Calculated properties

At the SevenNet-0 (machine-learned potential) level, Al2C (No. 194) shows an energy of formation of 0.07 eV per atom.
According to SevenNet-0 (machine-learned potential), Cs2RbMg3H9 (No. 166) (remark: without LO-TO splitting) has a top optical phonon of 1077 cm⁻¹.